{"formula": "hydroxylated bixbyite In₂O₃(111) substrate with 3.4 × 10¹⁴ bridging OH groups/cm²", "case": "C atom (in C2F3O2; bonded to 2 O and C) of the adsorbed product of the step OH* + CF3COOH → O2CCF3* + H2O, adsorbed at an areal density of 0.56/nm²", "xc": "r2SCAN on r2SCAN+rVV10 geometries", "remark": "the product may have lower forms; less sure, as electrons probably drifted into a level that the hole pulls down", "Bader charge on core-ionised C, counting the hole's positive charge [e]": 0.58, "Bader electrons gained by the adsorbate upon core-hole creation (overestimates the charge transfer)": 0.37}
{"formula": "H-transfer step AlH₃(N(CH₃)₃)* → AlH₂(N(CH₃)₃)* + H* on Rh(111) carrying 6.0 preadsorbed Cl per nm²", "case": "A = 1.01 nm²", "xc": "harmonic transition-state theory on RPBE//rev-vdW-DF2", "remark": "the saddle has no imaginary mode on a rigid slab; the saddle is mainly another motion than the bond's breaking; may be too fast, as any rise to the separated fragments isn't counted", "decadic logarithm of the reactive sticking coefficient at 300 °C in the absence of blocking by the layer": 0.0}
{"formula": "sapphire (Al₂O₃)", "case": "Au at the Al position, charge +1, spin 1/2, about C1 symmetry, nucleus: O with 3 Al at 1.91 to 2.08 Å and 1 Au at 2.01 Å, 2.01 Å from the atom with the most spin", "xc": "r2SCAN on HSE06 geometries", "remark": "in a test radical the isotropic part was over 25% off the all-electron value", "isotropic part of the ¹⁷O hyperfine tensor [MHz]": -17.9, "axial component of the ¹⁷O hyperfine tensor, (A∥ − A_iso)/2 [MHz]": -6.53}
{"formula": "Ga vacancy near the HfO₂/GaN(0001) interface", "case": "1.6 Å into the GaN from interface 2, the N face, (000-1), of GaN against HfO2, at a site bonded to 4 N, Fermi level at the VBM of GaN, against α-Ga", "xc": "DFT (r2SCAN)", "remark": "one site in one model; includes a wider rearrangement of the stack; not converged with the cell's size; not checked against measurements", "formation energy, charge state +3 [eV]": 1.11, "formation energy, charge state +2 [eV]": 1.47, "formation energy, charge state +1 [eV]": 2.42, "formation energy, charge state 0 [eV]": 3.77, "formation energy, charge state -1 [eV]": 5.61, "formation energy, charge state -2 [eV]": 8.03}
{"formula": "zinc-blende InP", "case": "Au interstitial, q = +1, no scattering by free electrons or holes", "xc": "r2SCAN + T-matrix and Boltzmann transport", "remark": "this method missed its lab check on dopants that give free carriers; the defect's scattering is probably a little low", "defect density threshold for 10% suppression of κph at room temperature [cm⁻³]": 9e+17, "defect density threshold for 50% suppression of κph at room temperature [cm⁻³]": 1.6e+19}
{"formula": "Mo3Si", "sg": "Pm-3n", "case": "Be migration by the vacancy mechanism, on Mo's site, paired with a vacancy of Mo", "xc": "optB86b-vdW on r2SCAN geometries", "remark": "not checked against measurements; an upper bound; activation energies built on it missed their lab check", "migration barrier in all three dimensions [eV]": 1.35, "peak energy of the highest impurity–vacancy exchange step, measured from the most strongly bound impurity–vacancy pair [eV]": 0.36}
{"formula": "amorphous In-Zn-O with In:Zn = 1:1", "case": "Zn atom (bonded to 5 O at 1.90 to 2.43 Å), pristine, quenched model 5", "xc": "HSE06 on r2SCAN geometries", "remark": "such values missed their lab check; a learned potential made the glass", "QCC C_Q for Zn-67 [MHz]": 23.1}
{"formula": "gas-phase oxidative addition Ru(Me-amd)2(CO) + CH3OH → RuH(Me-amd)2(CH3O)(CO)", "case": "Me-amd: N,N'-dimethylacetamidinate", "xc": "transition-state theory with Eckart tunneling on r2SCAN-D4//ωB97X-D3(BJ)", "remark": "the same calculation in ωB97M-V missed its lab check on rates; part of the path wasn't followed, so the barrier may be higher; may be far slower at low pressure", "log10 of the high-pressure-limit rate constant (cm³ molecule⁻¹ s⁻¹) at 100 °C": -21.3, "log10 of the high-pressure-limit rate constant (cm³ molecule⁻¹ s⁻¹) at 200 °C": -20.0, "log10 of the high-pressure-limit rate constant (cm³ molecule⁻¹ s⁻¹) at 300 °C": -19.1, "log10 of the high-pressure-limit rate constant (cm³ molecule⁻¹ s⁻¹) at 400 °C": -18.4}
{"formula": "attack of H₃PO₄ on SiF₃-OAl(OH)₂(H₂O) (a cluster representing aluminum silicate) that breaks the Si–O bond in water", "case": "3 added explicit waters, c(etchant) = 1 mol/L, along the associative path", "xc": "PBE0-D3(BJ)/SMD//B3LYP-D4", "remark": "this method missed its lab check; includes the metal's uptake of water; the metal may hold too few waters; forms with a further bridge, which can be much lower, were left out", "relative Gibbs energy of intermediate 3 (adduct, 25 °C, separated reactants = 0) [kJ/mol]": -12.5, "ΔG_TS4 relative to the sum of the isolated reactants (H transfer, T = 25 °C) [kJ/mol]": -1.1, "ΔG(INT4) vs. separated reactants (adduct, 25 °C) [kJ/mol]": -11.7, "Gibbs energy of the fifth transition state relative to the separated reactants, Si-O breaks and H transfer, 25 °C [kJ/mol]": 21.4, "relative free energy of the product complex (PC) at 25 °C, with the sum of the isolated reactants set to zero [kJ/mol]": -7.7}
{"formula": "gas-phase dissociative ionization e⁻ + SbCl3(OMe2) → SbCl3 + Me2O⁺ + 2 e⁻", "xc": "r2SCAN-D4//ωB97X-D3(BJ)", "remark": "not checked against measurements", "thermochemical threshold at 0 K [eV]": 9.84}
{"formula": "(0001)-oriented β-Si₃N₄ with 6.0 NH₂ and 6.0 NH surface species per nm²", "case": "band of the C-N stretch of N bonded to C and Mo (mixed with the rock of CH3 bonded to C; skeletal bend at C bonded to three C and N; the lower in wavenumber of 2 such; one mode per cell) at the reacting site after the step N-H* + Mo(NtBu)2(NMe2)2 → N-Mo(NtBu)2(NMe2)* + HNMe2, simulation cell of 1.5 nm²", "xc": "DFT-PBEsol", "remark": "not checked against measurements; the product may have lower forms", "per-cell infrared absorption intensity for light polarized normal to the surface [km/mol]": 1.6}
{"formula": "interstitial C in the Mo(111) subsurface", "case": "1.9 C/nm², most stable site at depth ≤ 2.15 Å", "xc": "rev-vdW-DF2", "maximum displacement of the host atoms [Å]": 0.87, "energy penalty for host lattice deformation [eV]": 1.78}
{"formula": "alpha-quartz SiO2", "sg": "P3221", "case": "Hf on Si's site next to interstitial Na, net spin 0 μB at charge +1 and 1 μB at charge 0", "xc": "hybrid DFT (HSE06)", "remark": "one charge is never the lowest (negative U); from an extrapolated curve; such values missed their lab check", "Franck–Condon relaxation energy in charge state 0 after a vertical transition from charge state +1 [eV]": 1.58, "Huang-Rhys parameter for charge state 0, from the relaxed geometry of charge state +1": 51}
{"formula": "aqueous conversion of [Hg(C2H3O2)(OH)(H2O)2] (distorted seesaw, singlet, ligand bound by 1 carboxyl O) to [Hg(C2H3O2)(OH)] (linear, singlet, ligand bound by 1 carboxyl O)", "case": "balanced by liquid water; ligand, in any protonation state: acetate", "xc": "ωB97M-V/SMD//B3LYP-D4 with no outer waters", "remark": "not checked against measurements", "Gibbs energy change under standard-state conditions at 25 °C [kJ/mol]": -14.1}
{"formula": "NO on the 2×1 Si(100) surface, each dimer half NH₂- and half H-terminated, with the NH₂ ends all on one side of the row", "case": "coverage 0.85 per nm², reacted: its N on 2 Si, inserted into a surface bond, and in the surface 1 Si-Si bond opened", "xc": "HSE06-D3//r2SCAN+rVV10", "remark": "not checked against measurements; other products may be lower", "reaction energy for chemisorption from the gas, with reaction at the surface (negative = exothermic) [eV]": -1.65}
{"formula": "hafnon (HfO₄Si)", "case": "complex of Ti at the Hf position and Y at the Hf position, charge 0, spin 1/2, about C1 symmetry, nucleus: Hf with 8 O at 2.08 to 2.69 Å, 4.74 Å from the atom with the most spin", "xc": "r2SCAN on HSE06 geometries", "remark": "the isotropic part lacks core polarization", "isotropic component of the ¹⁷⁷Hf hyperfine tensor [MHz]": -6.22, "¹⁷⁷Hf dipolar HFC A_dip (A∥ = A_iso + 2A_dip) [MHz]": 0.71}
{"formula": "HfO₂", "sg": "Pca2₁", "case": "complex of Sr at the Hf position and Ta at the Hf position, charge -2, spin 1/2, about C1 symmetry, nucleus: O with 1 Ta at 2.05 Å and 2 Hf at 2.12 to 2.16 Å, 2.05 Å from the atom with the most spin", "xc": "r2SCAN on HSE06 geometries", "remark": "the electron may be partly the host's own", "CQ(¹⁷O) [MHz]": 2.42, "integrated spin magnetization in the atom's Voronoi volume [electrons]": 0.042}
{"formula": "Ti at the Σ19 (331)[1-10] symmetric tilt grain boundary in fcc Al", "case": "substituting for Al, 2.88 solute atoms per nm²", "xc": "DFT (r2SCAN)", "minimum Ti-Al distance [Å]": 2.76, "GB expansion along the plane normal, referenced to the clean GB [Å]": 0.11}
{"formula": "AlN", "sg": "P6₃mc", "case": "ordered alloy with bismuth at a site fraction x = 1/8 on the nitrogen sublattice, wurtzite phase, neutral Al₈N₇Bi cell with P3m1 symmetry, under uniaxial tensile stress in the [0001] direction", "xc": "DFT-PBEsol", "remark": "not checked against measurements; earlier instabilities weren't tested", "ideal tensile strength (first maximum of the true stress) [GPa]": 20.3, "nominal tensile strain at the stress maximum [%]": 9.4, "change in ideal tensile strength relative to the pure host [%]": -50.5}
{"formula": "ordered AlSb₀.₅As₀.₅", "sg": "P-4m2", "case": "O at the As position, ordered phase of the alloy", "xc": "r2SCAN+rVV10 with HSE06 band edges", "remark": "this method missed its lab check on levels", "zero-phonon transition energy for hole capture by the q = -1 defect [eV]": 0.67, "dFC (hole capture, initial charge state -1) [eV]": 0.37, "average phonon energy ⟨ħω⟩ for hole trapping at a defect of charge -1 [meV]": 17, "lower bound on the HR factor for hole capture at charge -1": 21.8, "classical activation energy for non-radiative capture of a hole by the defect with charge -1 [eV]": 0.06}
{"formula": "ligand redistribution TaCl₅(g) + GeH₄(g) → TaHCl₄(g) + GeH₃Cl(g)", "xc": "r2SCAN-D4//ωB97X-D3(BJ)", "remark": "not checked against measurements", "ΔHr(T = 298 K) [kJ/mol]": 63.0}
{"formula": "zinc-blende AsGa", "sg": "F-43m", "case": "complex of Be at the Ga position and a vacant As site, charge +1, spin 1/2, about Cs symmetry, nucleus: As with 4 Ga at 2.45 to 2.47 Å, 2.46 Å from the atom with the most spin, mean of 2 alike", "xc": "hybrid DFT (HSE06)", "remark": "this charge is never the stable one", "quadrupole coupling constant e²qQ/h of ⁷⁵As [MHz]": 27.4, "asymmetry parameter of the electric-field-gradient (EFG) tensor": 0.40, "integrated spin magnetization in the atom's Voronoi volume [electrons]": 0.039, "spin-up minus spin-down s occupation in the atom's PAW sphere [electrons]": 0.002, "integrated p spin density inside the atomic PAW sphere [electrons]": 0.016, "d contribution to the site's PAW-sphere spin magnetisation [electrons]": 0.001}
{"formula": "wurtzite GaN", "case": "complex of B at the Ga position and Mn at the Ga position, charge 0, spin 2, about C1 symmetry, nucleus: Ga with 4 N at 1.93 to 1.96 Å, 3.28 Å from the atom with the most spin", "xc": "DD-PBE0 on HSE06 geometries", "⁶⁹Ga quadrupolar coupling constant CQ [MHz]": 2.05, "integrated spin magnetization in the atom's Voronoi volume [electrons]": 0.011}
{"formula": "fifth transition state in the aqueous cleavage of the Si-Si bond of SiF3-Si(SiH3)(GeH3)2 (a cluster model of SiGe) by HF2⁻", "case": "3 further explicit waters, etchant at 1 mol/L, associative path; at this point: 2 H transfers", "xc": "B3LYP-D4/C-PCM", "Si-Si bond distance (bond to the leaving group) [Å]": 4.447, "magnitude of the imaginary wavenumber [1/cm]": 408}